Computed values

PBEsol gives NbRuRhPt (space group Pmmm) a density of states within about 0.2 eV of the Fermi energy of 0.541 states/eV per atom and an average v_F of 5.210 10⁵ m/s.
HSE06 gives FeB-type MnB a density of states within about 0.2 eV of the Fermi energy of 0.264 states/eV per atom, a spin polarization P close to the Fermi level of -22.82 % and a largest on-site spin moment of 3.341 μ_B.
HSE12s gives anti-CdCl2-type Y2C (-0.8% biaxial strain in the (0001) plane) a density of states within about 0.2 eV of the Fermi energy of 0.634 states/eV per atom, an average v_F of 2.423 10⁵ m/s, an energy relative to the unstrained structure of 1.924 meV per atom and an average in-plane stress (tensile positive) of -1.664 GPa.
MS-PBEl predicts that BaCuSn (space group P63/mmc) has a density of states within about 0.2 eV of the Fermi energy of 0.822 states/eV per atom.
HSE06 gives Sc3Ni2Zn (space group P4/mmm) a density of states within about 0.2 eV of the Fermi energy of 0.472 states/eV per atom.
HSE12s gives Y2Pt3Si (space group R-3m) a density of states within about 0.2 eV of the Fermi energy of 0.316 states/eV per atom.
r2SCAN+SOC predicts that HfVGe4 (space group C2/m) has a density of states within about 0.2 eV of the Fermi energy of 0.464 states/eV per atom.
r2SCAN+SOC gives TiMoN (space group P4/nmm) (on the lattice of HfMoN) a density of states within about 0.2 eV of the Fermi energy of 0.606 states/eV per atom.
HISS predicts that Mg3PtPd2 (space group P4/mmm) (remark: doubtful) has a density of states within about 0.2 eV of the Fermi energy of 0.176 states/eV per atom.
HSE06 gives Sc2TiAuC (space group P4/mmm) (at 4 GPa) a density of states within about 0.2 eV of the Fermi energy of 0.404 states/eV per atom.
HSE06 predicts that BaSrPtBr (space group P21/m) (on the lattice of BaSrPtI) has a density of states within about 0.2 eV of the Fermi energy of 0.298 states/eV per atom.
r²SCAN predicts that TaSiSb (space group P4/nmm) has a density of states within about 0.2 eV of the Fermi energy of 0.203 states/eV per atom, an orientationally averaged unscreened plasma frequency of 2.473 eV, an in-plane Drude plasma frequency of 2.527 eV, an intraband plasma energy for polarisation parallel to the c axis of 2.358 eV, a direction-averaged ρλ of 41.65 10⁻¹⁶ Ω m² and a basal-plane ρλ of 38.68 10⁻¹⁶ Ω m².